At the HSEsol level, the CrLaAs2 (11-20) surface (R-3m, rhombohedral) (thickness t = 8.0 Å) shows a work function φ of 3.77 eV.

According to MGGAC, the D03 Fe3Ge (110) surface (thickness t = 4.0 Å) has a work function φ of 4.59 eV.

According to r2SCAN+SOC, the GaHf2N (10-10) surface (P63/mmc, hexagonal) (thickness t = 5.5 Å) has a work function φ of 4.24 eV.

According to DFT-PBEsol, the (11-20) surface of Pt2NiAg (R-3m) (4.1 Å film) has a work function φ of 4.87 eV.

At the DFT-PBEsol level, the (10-11) surface of Sr6Pt2Au (P-31m) (9.5 Å film) shows a work function φ of 2.64 eV.

According to HLE17, a (10-11) film of LaZn2As2 (about 10 Å thick (on the ordered crystal's own axes)) has a work function φ of 4.00 eV.

According to DFT-HSE06, the InAgAu2Y3Mg2 (110) surface (Amm2, orthorhombic) (thickness t = 5.8 Å) has a work function φ of 3.25 eV.

At the DFT-r2SCAN level, a (010) film of AlIrLa (film thickness ~8 Å, plane indexed on the ordered lattice, Ga replacing the outermost Al atoms) shows a work function φ of 3.02 eV.

At the WC level, the (001) surface of LaCo4B4 (P42/n) (5.6 Å film) shows a work function φ of 3.79 eV.

According to DFT-r2SCAN, the theta-CuAl2 (101) surface (I4/mcm, tetragonal) (thickness t = 5.6 Å) has a work function φ of 4.52 eV.

According to BEEF-vdW, the (100) surface of LaZnRhGe2 (I-4m2) (8.3 Å film) has a work function φ of 3.83 eV.

According to DFT (LDA), a neutral Sb vacancy in a sheet of InSbSe3 (35-atom cell) (remark: doubtful) has a work function φ of 5.68 eV.